Relaxed structures from a DFT study of MoCpN adsorbed on Mo(110) precovered with 10.7 O per nm²

They can include metastable forms and reference structures, such as a clean host or a free molecule. Learned potentials proposed many of the starting structures, and made any amorphous part.

A slab (C5H5Mo65NO12), relaxed in rev-vdW-DF2 with the first 32 atoms held:
88
Lattice="10.9074 0 0 -3.6358 10.2836 0 0 0 25" pbc="T T F"
Mo 0 0 6
Mo 2.727 0 6
Mo 5.454 0 6
Mo 8.181 0 6
Mo -0.909 2.571 6
Mo 1.818 2.571 6
Mo 4.545 2.571 6
Mo 7.272 2.571 6
Mo -1.818 5.142 6
Mo 0.909 5.142 6
Mo 3.636 5.142 6
Mo 6.363 5.142 6
Mo -2.727 7.713 6
Mo 0 7.713 6
Mo 2.727 7.713 6
Mo 5.454 7.713 6
Mo 0.909 1.285 8.226
Mo 3.636 1.285 8.226
Mo 6.363 1.285 8.226
Mo 9.089 1.285 8.226
Mo 0 3.856 8.226
Mo 2.727 3.856 8.226
Mo 5.454 3.856 8.226
Mo 8.181 3.856 8.226
Mo -0.909 6.427 8.226
Mo 1.818 6.427 8.226
Mo 4.545 6.427 8.226
Mo 7.272 6.427 8.226
Mo -1.818 8.998 8.226
Mo 0.909 8.998 8.226
Mo 3.636 8.998 8.226
Mo 6.363 8.998 8.226
Mo 4.579 2.573 10.434
Mo 3.65 5.137 10.439
Mo -0.899 10.259 10.45
Mo 1.855 10.277 10.444
Mo 8.189 0 10.487
Mo -0.887 2.55 10.504
Mo 1.815 2.55 10.46
Mo 7.305 2.554 10.461
Mo -1.778 5.123 10.487
Mo 0.948 5.116 10.497
Mo 6.382 5.128 10.455
Mo 0.032 7.683 10.475
Mo 2.75 7.697 10.49
Mo 5.463 7.708 10.454
Mo 8.187 7.69 10.456
Mo -3.615 10.281 10.49
Mo 3.657 1.286 12.503
Mo 5.527 3.831 12.548
Mo 7.377 6.408 12.64
Mo 9.168 1.237 12.722
Mo 0.104 3.757 12.728
Mo 2.826 3.759 12.706
Mo -0.783 6.337 12.728
Mo 1.96 6.352 12.735
Mo 4.685 6.371 12.719
Mo -1.79 8.893 12.653
Mo 6.425 8.946 12.716
Mo 3.725 8.951 12.723
Mo 6.317 1.214 12.815
Mo 8.214 3.844 12.754
Mo 0.964 8.973 12.754
Mo 1.046 1.142 12.876
O 7.718 0.334 13.914
O 10.464 0.274 13.944
O 1.443 2.846 13.936
O 9.555 2.899 13.906
O 6.72 2.97 13.87
O 3.405 5.316 13.891
O 0.525 5.434 13.897
O 8.633 5.487 13.891
O 2.295 8.002 13.894
O 5.044 7.97 13.909
O 7.74 7.997 13.882
N 4.853 0.461 13.971
O -0.505 8.102 14.044
Mo -0.409 10.02 14.769
H 0.643 1.138 15.843
H 2.975 2.47 16.122
C 1.581 0.715 16.188
C 2.813 1.422 16.361
H -2.585 8.852 16.53
C -1.851 9.653 16.599
C 3.773 0.511 16.884
C -0.494 9.518 17.022
H 4.817 0.733 17.09
H -0.016 8.602 17.362

A slab (C5H5Mo65NO12), relaxed in rev-vdW-DF2 with the first 32 atoms held:
88
Lattice="10.9074 0 0 -3.6358 10.2836 0 0 0 25" pbc="T T F"
Mo 0 0 6
Mo 2.727 0 6
Mo 5.454 0 6
Mo 8.181 0 6
Mo -0.909 2.571 6
Mo 1.818 2.571 6
Mo 4.545 2.571 6
Mo 7.272 2.571 6
Mo -1.818 5.142 6
Mo 0.909 5.142 6
Mo 3.636 5.142 6
Mo 6.363 5.142 6
Mo -2.727 7.713 6
Mo 0 7.713 6
Mo 2.727 7.713 6
Mo 5.454 7.713 6
Mo 0.909 1.285 8.226
Mo 3.636 1.285 8.226
Mo 6.363 1.285 8.226
Mo 9.089 1.285 8.226
Mo 0 3.856 8.226
Mo 2.727 3.856 8.226
Mo 5.454 3.856 8.226
Mo 8.181 3.856 8.226
Mo -0.909 6.427 8.226
Mo 1.818 6.427 8.226
Mo 4.545 6.427 8.226
Mo 7.272 6.427 8.226
Mo -1.818 8.998 8.226
Mo 0.909 8.998 8.226
Mo 3.636 8.998 8.226
Mo 6.363 8.998 8.226
Mo 0.044 -0.001 10.424
Mo 3.647 5.118 10.448
Mo -2.697 7.711 10.445
Mo 5.472 7.689 10.443
Mo 7.303 2.549 10.487
Mo -0.892 2.567 10.458
Mo 1.841 2.551 10.482
Mo 4.579 2.551 10.494
Mo -1.813 5.141 10.473
Mo 0.918 5.133 10.481
Mo 6.373 5.123 10.47
Mo 0.01 7.71 10.473
Mo 2.755 7.697 10.453
Mo 1.855 10.249 10.49
Mo -0.86 10.255 10.487
Mo 4.55 10.266 10.469
Mo 6.399 9.04 12.503
Mo 1.042 1.267 12.642
Mo 3.783 1.205 12.732
Mo 6.501 1.211 12.723
Mo 9.251 1.256 12.709
Mo 0.073 3.797 12.725
Mo 2.807 3.761 12.713
Mo 5.532 3.755 12.731
Mo 8.266 3.807 12.71
Mo 1.84 6.337 12.657
Mo 4.477 6.325 12.658
Mo -0.879 6.374 12.722
Mo 7.28 6.422 12.747
Mo 1.057 8.863 12.713
Mo -1.865 8.935 12.833
Mo 3.796 8.89 12.79
O 5.113 0.222 13.892
O 2.303 0.33 13.874
O 7.855 0.279 13.885
O 1.379 2.837 13.895
O 4.12 2.848 13.92
O 9.594 2.843 13.917
O 6.856 2.861 13.907
O 3.117 5.432 13.897
O 0.462 5.46 13.89
O 8.596 5.455 13.898
O -0.395 8.038 13.886
O 5.803 5.545 14.024
N 7.563 8.182 13.983
Mo 5.882 7.473 14.731
H 3.169 8.809 15.607
C 4.1 8.402 15.999
H 5.436 10.205 16.038
H 3.611 6.242 16.329
C 5.291 9.153 16.27
C 4.31 7.068 16.448
C 6.231 8.278 16.877
C 5.632 6.981 16.976
H 7.245 8.537 17.173
H 6.106 6.083 17.366

A slab (C5H5Mo65NO12), relaxed in rev-vdW-DF2 with the first 32 atoms held:
88
Lattice="10.9074 0 0 -3.6358 10.2836 0 0 0 25" pbc="T T F"
Mo 0 0 6
Mo 2.727 0 6
Mo 5.454 0 6
Mo 8.181 0 6
Mo -0.909 2.571 6
Mo 1.818 2.571 6
Mo 4.545 2.571 6
Mo 7.272 2.571 6
Mo -1.818 5.142 6
Mo 0.909 5.142 6
Mo 3.636 5.142 6
Mo 6.363 5.142 6
Mo -2.727 7.713 6
Mo 0 7.713 6
Mo 2.727 7.713 6
Mo 5.454 7.713 6
Mo 0.909 1.285 8.226
Mo 3.636 1.285 8.226
Mo 6.363 1.285 8.226
Mo 9.089 1.285 8.226
Mo 0 3.856 8.226
Mo 2.727 3.856 8.226
Mo 5.454 3.856 8.226
Mo 8.181 3.856 8.226
Mo -0.909 6.427 8.226
Mo 1.818 6.427 8.226
Mo 4.545 6.427 8.226
Mo 7.272 6.427 8.226
Mo -1.818 8.998 8.226
Mo 0.909 8.998 8.226
Mo 3.636 8.998 8.226
Mo 6.363 8.998 8.226
Mo -0.861 2.539 10.435
Mo 6.434 5.15 10.442
Mo 4.507 10.272 10.431
Mo 7.25 10.271 10.447
Mo 2.712 0 10.497
Mo 5.428 0.034 10.539
Mo 1.861 2.54 10.463
Mo 7.324 2.541 10.461
Mo 4.607 2.554 10.488
Mo -1.748 5.12 10.49
Mo 0.965 5.134 10.461
Mo 3.702 5.151 10.455
Mo -2.715 7.71 10.453
Mo -0.006 7.709 10.459
Mo 2.712 7.715 10.463
Mo 5.462 7.706 10.468
Mo 8.477 3.754 12.649
Mo 3.079 3.9 12.625
Mo 5.847 3.943 12.646
Mo 8.846 1.078 12.671
Mo 0.564 1.204 12.692
Mo 0.385 3.853 12.65
Mo -0.779 6.351 12.746
Mo 1.956 6.378 12.732
Mo 4.664 6.39 12.725
Mo 7.428 6.363 12.709
Mo -1.951 8.926 12.717
Mo 3.562 8.88 12.679
Mo 6.295 8.893 12.66
Mo 3.276 1.258 12.824
Mo 0.807 8.921 12.753
Mo 5.957 1.351 12.965
O 9.942 2.527 13.664
O 1.787 2.578 13.676
O 4.557 2.764 13.721
O 7.426 0.335 13.841
O 8.726 5.334 13.878
O 0.56 5.416 13.924
O 3.3 5.454 13.929
O 6.03 5.476 13.922
O 2.162 8.007 13.935
O 7.588 8.013 13.924
O 4.93 8.065 13.902
N 4.637 0.268 14.055
O -0.656 7.978 14.066
Mo -0.497 9.757 14.971
H 0.384 0.849 15.538
C 1.287 0.495 16.032
H 2.622 2.298 15.961
C 2.46 1.275 16.292
H -2.869 8.664 16.548
C -2.174 9.498 16.63
C 3.369 0.464 17.023
C -0.885 9.462 17.227
H 4.36 0.758 17.358
H -0.44 8.612 17.739

A slab (C5H5Mo65NO12), relaxed in rev-vdW-DF2 with the first 32 atoms held:
88
Lattice="10.9074 0 0 -3.6358 10.2836 0 0 0 25" pbc="T T F"
Mo 0 0 6
Mo 2.727 0 6
Mo 5.454 0 6
Mo 8.181 0 6
Mo -0.909 2.571 6
Mo 1.818 2.571 6
Mo 4.545 2.571 6
Mo 7.272 2.571 6
Mo -1.818 5.142 6
Mo 0.909 5.142 6
Mo 3.636 5.142 6
Mo 6.363 5.142 6
Mo -2.727 7.713 6
Mo 0 7.713 6
Mo 2.727 7.713 6
Mo 5.454 7.713 6
Mo 0.909 1.285 8.226
Mo 3.636 1.285 8.226
Mo 6.363 1.285 8.226
Mo 9.089 1.285 8.226
Mo 0 3.856 8.226
Mo 2.727 3.856 8.226
Mo 5.454 3.856 8.226
Mo 8.181 3.856 8.226
Mo -0.909 6.427 8.226
Mo 1.818 6.427 8.226
Mo 4.545 6.427 8.226
Mo 7.272 6.427 8.226
Mo -1.818 8.998 8.226
Mo 0.909 8.998 8.226
Mo 3.636 8.998 8.226
Mo 6.363 8.998 8.226
Mo 5.485 0.003 10.447
Mo 1.833 2.548 10.427
Mo 4.588 2.566 10.424
Mo -0.87 2.545 10.488
Mo 7.308 2.552 10.477
Mo -1.773 5.12 10.507
Mo 0.939 5.118 10.474
Mo 3.645 5.129 10.464
Mo 6.377 5.125 10.476
Mo 0.021 7.697 10.471
Mo 2.73 7.708 10.475
Mo 5.458 7.701 10.476
Mo 8.186 7.688 10.45
Mo -3.607 10.274 10.494
Mo -0.89 10.269 10.456
Mo 4.554 10.279 10.482
Mo 3.628 1.37 12.523
Mo 5.605 3.869 12.638
Mo -1.825 8.847 12.641
Mo 9.175 1.197 12.708
Mo 0.201 3.704 12.698
Mo 2.842 3.825 12.651
Mo 8.303 3.77 12.737
Mo -0.808 6.315 12.73
Mo 1.917 6.391 12.717
Mo 4.637 6.4 12.723
Mo 7.378 6.35 12.716
Mo 6.403 8.899 12.725
Mo 3.686 8.964 12.724
Mo 1.03 1.133 12.805
Mo 6.301 1.238 12.84
Mo 0.926 9.011 12.756
O 7.725 0.338 13.909
O 10.49 0.254 13.916
O 9.679 2.848 13.884
O 6.828 2.926 13.899
O 0.528 5.369 13.873
O 3.252 5.356 13.878
O 5.948 5.444 13.892
O 8.7 5.413 13.909
O 2.249 8.037 13.895
O 4.992 8.021 13.927
O 7.724 7.983 13.915
N 4.814 0.493 13.978
O -0.518 8.121 14.053
Mo -0.486 10.068 14.736
H 0.937 1.84 15.582
C 1.657 1.13 15.988
H -3.166 9.513 16.087
H 3.501 2.383 16.276
C -2.249 10.05 16.319
C 2.992 1.429 16.401
C -1.08 9.507 16.918
C 3.548 0.251 16.977
H -0.948 8.476 17.237
H 4.563 0.144 17.353

A slab (C5H5Mo65NO12), relaxed in rev-vdW-DF2 with the first 32 atoms held:
88
Lattice="10.9074 0 0 -3.6358 10.2836 0 0 0 25" pbc="T T F"
Mo 0 0 6
Mo 2.727 0 6
Mo 5.454 0 6
Mo 8.181 0 6
Mo -0.909 2.571 6
Mo 1.818 2.571 6
Mo 4.545 2.571 6
Mo 7.272 2.571 6
Mo -1.818 5.142 6
Mo 0.909 5.142 6
Mo 3.636 5.142 6
Mo 6.363 5.142 6
Mo -2.727 7.713 6
Mo 0 7.713 6
Mo 2.727 7.713 6
Mo 5.454 7.713 6
Mo 0.909 1.285 8.226
Mo 3.636 1.285 8.226
Mo 6.363 1.285 8.226
Mo 9.089 1.285 8.226
Mo 0 3.856 8.226
Mo 2.727 3.856 8.226
Mo 5.454 3.856 8.226
Mo 8.181 3.856 8.226
Mo -0.909 6.427 8.226
Mo 1.818 6.427 8.226
Mo 4.545 6.427 8.226
Mo 7.272 6.427 8.226
Mo -1.818 8.998 8.226
Mo 0.909 8.998 8.226
Mo 3.636 8.998 8.226
Mo 6.363 8.998 8.226
Mo 5.446 0.013 10.437
Mo 3.683 5.132 10.419
Mo 0.048 7.709 10.413
Mo 2.787 7.724 10.413
Mo 5.514 7.718 10.425
Mo 1.777 2.583 10.537
Mo 4.527 2.59 10.498
Mo 7.24 2.569 10.481
Mo -1.759 5.115 10.461
Mo 0.969 5.131 10.463
Mo 6.393 5.127 10.464
Mo -2.684 7.691 10.454
Mo -3.623 10.281 10.485
Mo -0.904 10.262 10.451
Mo 4.542 10.274 10.474
Mo 9.974 2.576 10.555
Mo 2.162 6.449 12.542
Mo 3.534 1.235 12.65
Mo -0.575 6.409 12.587
Mo 7.506 6.359 12.602
Mo 4.824 6.542 12.638
Mo 9.046 1.152 12.733
Mo -1.734 8.877 12.678
Mo 6.491 8.937 12.713
Mo 1.022 8.95 12.707
Mo 3.74 8.986 12.651
Mo 0.896 1.094 12.81
Mo 6.239 1.142 12.759
Mo 7.795 3.717 12.776
Mo 5.02 3.898 12.829
Mo 2.245 3.803 12.928
Mo -0.481 3.772 12.96
O 0.845 5.226 13.649
O 8.949 5.219 13.668
O 3.578 5.261 13.655
O 7.615 0.267 13.917
O 3.633 2.788 13.912
O 6.38 2.889 13.896
O 7.803 7.94 13.879
O 5.041 8.072 13.909
N 4.859 0.346 13.977
O 10.377 0.257 13.969
O 0.92 2.71 14.009
O 9.102 2.713 14.013
O -0.398 7.975 14.008
Mo -0.292 9.799 14.864
H 1.85 1.972 15.881
H -3.134 9.92 15.997
C 2.243 1.034 16.261
C -2.114 10.08 16.337
C 3.553 0.814 16.774
H 4.353 1.549 16.815
C -1.243 9.104 16.893
H -1.474 8.05 17.026
C 0.017 9.723 17.16
H 0.899 9.236 17.568

A slab (Mo64O12), relaxed in rev-vdW-DF2 with the first 32 atoms held:
76
Lattice="10.9074 0 0 -3.6358 10.2836 0 0 0 25" pbc="T T F"
Mo 0 0 6
Mo 2.727 0 6
Mo 5.454 0 6
Mo 8.181 0 6
Mo -0.909 2.571 6
Mo 1.818 2.571 6
Mo 4.545 2.571 6
Mo 7.272 2.571 6
Mo -1.818 5.142 6
Mo 0.909 5.142 6
Mo 3.636 5.142 6
Mo 6.363 5.142 6
Mo -2.727 7.713 6
Mo 0 7.713 6
Mo 2.727 7.713 6
Mo 5.454 7.713 6
Mo 0.909 1.285 8.226
Mo 3.636 1.285 8.226
Mo 6.363 1.285 8.226
Mo 9.089 1.285 8.226
Mo 0 3.856 8.226
Mo 2.727 3.856 8.226
Mo 5.454 3.856 8.226
Mo 8.181 3.856 8.226
Mo -0.909 6.427 8.226
Mo 1.818 6.427 8.226
Mo 4.545 6.427 8.226
Mo 7.272 6.427 8.226
Mo -1.818 8.998 8.226
Mo 0.909 8.998 8.226
Mo 3.636 8.998 8.226
Mo 6.363 8.998 8.226
Mo 3.638 5.147 10.441
Mo 1.853 10.259 10.426
Mo 2.745 0 10.453
Mo -0.886 2.543 10.489
Mo 7.288 2.544 10.476
Mo 1.831 2.55 10.452
Mo 4.541 2.567 10.467
Mo -1.77 5.107 10.496
Mo 0.956 5.114 10.493
Mo 6.391 5.131 10.455
Mo -2.706 7.699 10.487
Mo 0.039 7.697 10.496
Mo 2.758 7.697 10.485
Mo 5.458 7.713 10.458
Mo 4.553 10.274 10.479
Mo 7.268 10.28 10.459
Mo 3.699 1.196 12.573
Mo 5.513 3.868 12.555
Mo 0.978 1.107 12.732
Mo 9.167 1.246 12.722
Mo 6.369 1.297 12.672
Mo 0.103 3.752 12.734
Mo 8.249 3.858 12.748
Mo -0.776 6.317 12.74
Mo 1.935 6.346 12.729
Mo 4.702 6.425 12.693
Mo 7.369 6.406 12.671
Mo -1.795 8.91 12.652
Mo 0.902 8.95 12.673
Mo 6.397 8.946 12.709
Mo 2.896 3.822 12.761
Mo 3.623 9.018 12.755
O 2.316 2.208 13.807
O 6.73 2.986 13.832
O 10.501 0.3 13.917
O 7.656 0.394 13.884
O 9.607 2.903 13.902
O 0.544 5.364 13.902
O 3.375 5.382 13.888
O 8.627 5.488 13.913
O -0.488 8.023 13.863
O 2.222 8.037 13.875
O 4.994 8.022 13.901
O 7.736 8.009 13.87
